DFT results

Task: estimate the HISS result for O_i near the a-HfO2/a-InGa3Zn2O8 interface (1.0 Å into the amorphous InGa3Zn2O8 from interface 2, bonded to 1 Hf + 1 In + 2 O at charge +2, bonded to 2 Hf + 1 In at charge -2) (remark: one site in one model; a metastable level in HSE06; the defect moves or rebonds away from this site; not converged with the cell's size; the same calculation in HSE06 missed its lab check).
Answer: Fermi level above the amorphous InGa3Zn2O8 VBM at which charge states -1 and -2 have equal formation energy 1.95 eV

Task: estimate the TASK result for O-deficient site (V_O) with added N close to the a-Al2O3/a-InGa3Zn2O8 interface (0.7 Å into the amorphous Al2O3 from interface 1) (remark: one site in one model; a metastable level in HSE06; includes a wider rearrangement of the stack; an unsure charge correction; its depth differs with its charge; the same calculation in HSE06 missed its lab check).
Answer: Fermi level above the amorphous InGa3Zn2O8 VBM at which charge states +4 and +3 have equal formation energy 1.24 eV